{"compound": "trigonal Al4GaInAs6", "space_group": "P3m1, no. 156", "method": "DFT-r2SCAN", "remark": "doubtful", "lattice thermal conductivity in the c direction at room temperature [W/mK]": 13.06}
{"compound": "hexagonal BeCsP", "space_group": "P6_3/mmc, no. 194", "method": "DFT-PBEsol", "remark": "doubtful: two programs disagree under PBEsol", "lattice thermal conductivity in the c direction at room temperature [W/mK]": 4.912}
{"compound": "MgCdC2N4", "space_group": "R-3m", "system": "1 + 1 superlattice", "method": "DFT-PBEsol", "remark": "doubtful: two programs disagree under PBEsol", "lattice thermal conductivity in the c direction at room temperature [W/mK]": 6.538}
{"compound": "trigonal In4As3Sb", "space_group": "P3m1, no. 156", "method": "DFT-PBEsol", "remark": "doubtful; metallic, and in good metals electrons carry most of the heat; the lattice part leaves out scattering by electrons, so may be too high", "lattice thermal conductivity in the c direction at room temperature [W/mK]": 8.327}